With HSE06 with independent particles, we obtain for the calcium palladium phosphide Ca3PdP2 (Pnma) an electronic permittivity by independent particles on HSE06's bands of 9.70 and an absorption coefficient at 248 nm on HSE06's bands of 91.38 per μm.

Calculations on CsSi8H (P21/m) with HSE06 with independent particles yield an electronic permittivity by independent particles on HSE06's bands of 9.28 and an absorption coefficient at 193 nm on HSE06's bands of 168.17 per μm.

Calculations on MnNbTe (F-43m) (wavelength: 589) with HSE06 with independent particles yield an electronic permittivity by independent particles on HSE06's bands of 20.59.